hybrid DFT (HSE06) run on hydrogen–vacancy complex (one H in V_O) in amorphous InGaZnO4 quenched at a rate of 3 K ps⁻¹, mean over 3 sites with 1 In + 1 Ga + 1 Zn around the site (remark: a learned potential made the glass; not checked against measurements; the RPA puts such levels lower in energy; leaves out sites that trap nothing; some of its traps are shallow in r2SCAN, and may ionise in a larger cell) finished: (-/+) level's depth below the conduction band minimum = -0.64 eV, E_CBM − ε(+1/-1), with any energy-lowering hop made in each charge state = -0.74 eV